Calculated properties

Y3Al5O12 garnet, substitutional carbon on the yttrium site
functional: r2SCAN with HSE06 band edges
remark: an unsure finite-size correction; the carriers may be the host's own; a charge may not be stable; the host's gap may be too narrow; this method missed its lab check
ε(2-/3-) − Ev: 5.92 eV
Ec − ε(2-/3-): 0.33 eV

bare W(110), reaction SiH(NMe2)3 → Si(NMe2)3* + H* (SiH(NMe2)3 = tris(dimethylamino)silane), 1.13 nm² cell
functional: rev-vdW-DF2//r2SCAN+rVV10
remark: not checked against measurements
energy change of reaction from isolated reactants to adsorbed products: -3.26 eV

amorphous Ga-Zn-O with Ga:Zn = 1:5, Zn atom (bonded to 3 O; 2.96 Å from the defect) at interstitial H (charge -1; as a hydroxyl; nearest metals Ga at 2.4 Å, Zn at 2.5 Å, Zn at 2.5 Å, Zn at 2.6 Å and Zn at 3.0 Å)
functional: HSE06 on r2SCAN geometries
remark: such values missed their lab check; a learned potential made the glass; it may ionize in a larger cell; metals trap two of the electrons, and in HSE06 such forms are almost never as stable as charge +1; includes a lasting rearrangement of the glass
⁶⁷Zn NMR quadrupolar coupling parameter C_Q: 55.0 MHz

wurtzite CdS (P63mc), B on Cd's site
functional: DD-RSH-CAM + a hydrogenic model with r2SCAN's band mass
remark: this method missed its lab check
ε(1+/0) − Ev: 2.78 eV
donor ionization energy (1+/0): 0.03 eV

surface reaction CHCHC_ads → CHC_ads + CH_ads on Rh(111) with a N precoverage of 4.0 × 10¹⁴ atoms/cm², periodic surface cell of 1.01 square nanometres
functional: harmonic transition-state theory on rev-vdW-DF2
remark: this method missed its lab check on clean surfaces' barriers
base-10 logarithm of the forward reaction rate constant in s⁻¹ at 200 °C: 1.1
base-10 logarithm of the forward reaction rate constant in s⁻¹ at 300 °C: 3.2
base-10 logarithm of the forward reaction rate constant in s⁻¹ at 400 °C: 4.8
log10(k_rev/s⁻¹) at 300 °C, per site at unit coverages: 4.5

wurtzite GaN, (0001) film at +1% biaxial strain, uniform polarization reversal through the layered hexagonal structure
functional: PBEsol
remark: not checked against measurements
polarisation switching barrier: 509.9 meV per formula unit

amorphous 2:1:3 indium-gallium-zinc oxide, Zn atom (neighbours O at 1.93, 1.93, 1.98 and 2.01 Å; nearest metal Zn at 2.84 Å; 4.86 Å from the defect) at an O vacancy (charge +1; the missing O was bonded to 1 In and 2 Zn; nearest metals In at 1.4 Å, Zn at 2.5 Å, Zn at 2.8 Å, In at 3.0 Å and Zn at 3.2 Å)
functional: HSE06 on r2SCAN geometries
remark: a learned potential made the glass; this form is never the stable one in HSE06
spin-up minus spin-down s-electron count in the atomic PAW sphere: 0.004 electrons
l = 1 projected spin population in the atom's PAW augmentation sphere: 0.006 electrons
net spin of d character in the atom's projector augmented-wave sphere: 0.002 electrons

AlSb (F-43m), interstitial H, charge -1
functional: HSE06
remark: rough, as an atom is too loosely held to be harmonic
H self-force constant along the softest principal axis: 1.9 eV/Å²
intermediate principal value of the onsite force-constant tensor Φii of the hydrogen atom: 3.6 eV/Å²
H self-force constant along the stiffest principal axis: 4.3 eV/Å²

silicon (100)-(2×1) surface with one NH2 group and one hydrogen atom per dimer and the groups lined up on one side of the row, band of the wag of NH2 bonded to Si (mixed with the Si-N stretch of NH2 bonded to Si; 4 modes per cell) at the reacting site before the step N-H* + HfCl4 → N-HfCl3* + HCl, slab model with a cell area of 1.2 nm²
functional: r2SCAN+rVV10
intensity-weighted mean harmonic frequency: 528 cm-1
harmonic wavenumber after deuteration (H → D): 419 cm-1

amorphous Ta2O5 with 4.7 OH per nm², reaction Ru(C6H6)(chd) → Ru(C6H6)* + chd (Ru(C6H6)(chd) = (benzene)(1,3-cyclohexadiene)ruthenium), 1.27 nm² cell, gas at 10 Pa
functional: transition-state theory on ωB97M-V//r2SCAN+rVV10
remark: r2SCAN+rVV10 missed its lab check on sticking probabilities; a lower path may exist; one patch of a glass that a learned potential made; the saddle may be that of another motion; the slab has a lower form; with estimated vibrations
common logarithm of the forward reaction rate coefficient (per second, from the adsorbed state) at 250 °C: -10.3

CH3OH(ads) on NbSi2(10-12) with Si termination
functional: r2SCAN+rVV10//rev-vdW-DF2
remark: the same calculation in rev-vdW-DF2 missed its lab check on binding energies
ΔG_ads (harmonic approximation, 200 °C, 10 Pa): 0.51 eV
ΔG_ads (harmonic approximation, 300 °C, 10 Pa): 0.74 eV
ΔG_ads (harmonic approximation, 400 °C, 10 Pa): 0.97 eV

CH3CH(CH3)NCCH2(ads) on CoSi2(111) with Si termination
functional: optB88-vdW//rev-vdW-DF2
remark: the same calculation in rev-vdW-DF2 missed its lab check
adsorbate binding energy (negative = attractive): -2.40 eV
formation energy relative to CH4(g), NH3(g) and H2(g): 3.68 eV